Simulation summary

Q: What does rev-vdW-DF2 give for SbBN2 in #187 (with the lattice vectors of AlBN2)?
A: The electronic density of states near the Fermi level (within about 0.2 eV) is 0.470 states/eV per atom and the average band velocity magnitude at EF is 4.082 10⁵ m/s.

Q: What does PBEsol give for LuGa3Te4 in #97?
A: The electronic density of states near the Fermi level (within about 0.2 eV) is 0.393 states/eV per atom.

Q: What does PW91+SOC give for MgCuBiBr in P4/mmm?
A: The electronic density of states near the Fermi level (within about 0.2 eV) is 0.459 states/eV per atom and the average band velocity magnitude at EF is 4.512 10⁵ m/s.

Q: What does r2SCAN+D3(BJ) give for SrGeAs2 in #156?
A: The electronic density of states near the Fermi level (within about 0.2 eV) is 0.472 states/eV per atom and the average band velocity magnitude at EF is 1.916 10⁵ m/s.

Q: What does SCAN give for CoP4 in #71 (at a pressure of 3 GPa)?
A: The electronic density of states near the Fermi level (within about 0.2 eV) is 0.456 states/eV per atom.

Task: estimate the LDA result for WMoGeSi3 in #38.
Answer: electronic density of states near the Fermi level (within about 0.2 eV) 0.111 states/eV per atom

Q: What does WC give for Sc3BPb in #221?
A: The electronic density of states near the Fermi level (within about 0.2 eV) is 0.275 states/eV per atom.

Q: What does LDA give for NbTi2Ni2Si3 in #6?
A: The electronic density of states near the Fermi level (within about 0.2 eV) is 0.862 states/eV per atom.

Q: What does optB86b-vdW give for LiCu4PAs2 in P4/mmm (at 12 GPa)?
A: The electronic density of states near the Fermi level (within about 0.2 eV) is 0.306 states/eV per atom.

Task: estimate the r²SCAN result for HfCoPtSi2 in #67.
Answer: electronic density of states near the Fermi level (within about 0.2 eV) 0.392 states/eV per atom, spin polarisation in the vicinity of the Fermi level 8.00 % and largest single-site spin moment (m_max) 0.894 Bohr magnetons

Q: What does PBE give for Co4HfZrSi4 in #65 ([001], [100] shear strain component = +4.5%)?
A: The electronic density of states near the Fermi level (within about 0.2 eV) is 0.530 states/eV per atom.

Task: estimate the rVV10 result for Ag2CdSnO4 in #99.
Answer: electronic density of states near the Fermi level (within about 0.2 eV) 0.337 states/eV per atom

Q: What does PW91 give for layered LiNiO2 in #166 (remark: doubtful: the average over energy may be far from the value at the Fermi level itself, and can even change the other way)?
A: The electronic density of states near the Fermi level (within about 0.2 eV) is 0.601 states/eV per atom.

Task: estimate the PW91 result for TiRuPb in #189 (at a pressure of 2 GPa) (remark: doubtful: it relaxed to a cell whose proportions differ from the given one's by over 8%).
Answer: electronic density of states near the Fermi level (within about 0.2 eV) 0.719 states/eV per atom

Task: estimate the LDA result for WHfS3Te in #156 (at a pressure of 1.5 GPa).
Answer: electronic density of states near the Fermi level (within about 0.2 eV) 0.420 states/eV per atom

Task: estimate the PBEsol result for FePtNi2 in #51 ((100) plane strained biaxially by -1.5%).
Answer: electronic density of states near the Fermi level (within about 0.2 eV) 0.788 states/eV per atom, spin polarisation in the vicinity of the Fermi level -55.96 %, largest single-site spin moment (m_max) 2.948 Bohr magnetons, strain energy Es 7.519 meV atom⁻¹ and average in-plane stress (tensile positive) -6.525 GPa

Task: estimate the r²SCAN result for Ag4CuInSn2 in #6 ((010) plane strained biaxially by -3%).
Answer: electronic density of states near the Fermi level (within about 0.2 eV) 0.296 states/eV per atom and average in-plane stress (tensile positive) -2.429 GPa

Task: estimate the TPSS result for AgZn in #123 ([110], [001] shear strain component = +1.5%).
Answer: electronic density of states near the Fermi level (within about 0.2 eV) 0.243 states/eV per atom, average band velocity magnitude at EF 14.32 10⁵ m/s, strain energy Es 0.766 meV atom⁻¹ and shearing stress (τ) 0.981 GPa

Task: estimate the PBEsol result for IrCo3 in #221.
Answer: electronic density of states near the Fermi level (within about 0.2 eV) 1.537 states/eV per atom and average band velocity magnitude at EF 2.939 10⁵ m/s

Task: estimate the PBEsol result for NiAl in #166 (with the lattice vectors of PtAl).
Answer: electronic density of states near the Fermi level (within about 0.2 eV) 0.472 states/eV per atom, average band velocity magnitude at EF 5.725 10⁵ m/s and largest single-site spin moment (m_max) 0.000 Bohr magnetons

Task: estimate the rSCAN result for LaRe3Si2 in #191 ((0001) plane strained biaxially by +3%, remaining dimensions unchanged) (remark: doubtful: the k-mesh, or the interpolation on it, may be too coarse).
Answer: electronic density of states near the Fermi level (within about 0.2 eV) 0.794 states/eV per atom

Task: estimate the PBEsol result for Ru2PtCuAl2 in #123 (remark: doubtful: the average over energy may be far from the value at the Fermi level itself, and can even change the other way).
Answer: electronic density of states near the Fermi level (within about 0.2 eV) 0.910 states/eV per atom

Q: What does AM05 give for HfWSiPd in #47 (at a pressure of 2.5 GPa)?
A: The electronic density of states near the Fermi level (within about 0.2 eV) is 0.562 states/eV per atom.

Task: estimate the LDA result for ZrMoGeSi3 in #38 (-2.25% strain along [100], no Poisson relaxation).
Answer: electronic density of states near the Fermi level (within about 0.2 eV) 0.393 states/eV per atom

Q: What does PBE give for Fe2Co4InGe in #166 (remark: doubtful)?
A: The electronic density of states near the Fermi level (within about 0.2 eV) is 0.366 states/eV per atom and the spin polarisation in the vicinity of the Fermi level is 2.98 %.

Task: estimate the r2SCAN+rVV10 result for Ca2MoFeSi2 in P-4m2 (at 6 GPa).
Answer: electronic density of states near the Fermi level (within about 0.2 eV) 0.489 states/eV per atom, spin polarisation in the vicinity of the Fermi level 47.78 % and largest single-site spin moment (m_max) 2.528 Bohr magnetons

Task: estimate the PBE result for HfTaC2 in R3m (on the lattice of TiTaC2).
Answer: electronic density of states near the Fermi level (within about 0.2 eV) 0.328 states/eV per atom and average band velocity magnitude at EF 5.396 10⁵ m/s

Q: What does r2SCAN+rVV10 give for CuRhP in P-62m?
A: The electronic density of states near the Fermi level (within about 0.2 eV) is 0.602 states/eV per atom.

Task: estimate the r²SCAN result for Y2NiSiS6 in #123.
Answer: electronic density of states near the Fermi level (within about 0.2 eV) 0.320 states/eV per atom

Task: estimate the WC result for WP in #186.
Answer: electronic density of states near the Fermi level (within about 0.2 eV) 0.635 states/eV per atom and average band velocity magnitude at EF 4.736 10⁵ m/s

Q: What does r2SCAN+D3(BJ)-ATM give for Ta2CN in #156 ((0001) plane strained biaxially by -2%)?
A: The electronic density of states near the Fermi level (within about 0.2 eV) is 0.517 states/eV per atom, the average band velocity magnitude at EF is 3.849 10⁵ m/s, the strain energy Es is 10.53 meV atom⁻¹ and the average in-plane stress (tensile positive) is -6.400 GPa.

Q: What does r2SCAN+rVV10 give for ZnCdSe2 in P4mm (on the lattice of SnCdSe2)?
A: The electronic density of states near the Fermi level (within about 0.2 eV) is 0.364 states/eV per atom and the average band velocity magnitude at EF is 4.304 10⁵ m/s.